ZrTiTe₄ (P2/m) by PBE+D3(BJ) -> formation energy -0.78 eV/atom
WMo₃S₈ (P-6m2), bromine substitutional on sulfur (Br_{S}) (site 4 of 4), 1 in 24 by PBE (remark: doubtful) -> calculated widest gap near the Fermi level 0.498 eV
rock salt ScN(001) surface (Fm-3m), 15.8 Å film by PBE -> work function 3.58 eV
SiO₂ (P6₃22) by PBEsol -> lattice constant a 5.061 Å, lattice constant c 8.595 Å; vs experiment: a = 5.01 Å (β-tridymite (intermediate))
B1 ZnO(001) surface, 10.8 Å film by PBEsol+D3 -> surface energy 1.41 J/m2
fluorite-type PtGa2 (Fm-3m), Zn substituting for Ga, 1 in 16 by PBEsol -> density of states within about 0.4 eV of the Fermi level 0.418 states/eV per atom
B1 HfN(001) surface, 9.1 Å film by r2SCAN+D3(BJ)-ATM -> surface energy 1.92 J/m2
In₂GaSe₃ (Cm), two-dimensional crystal, 1 layer by HSE06@PBE -> ionization energy 6.28 eV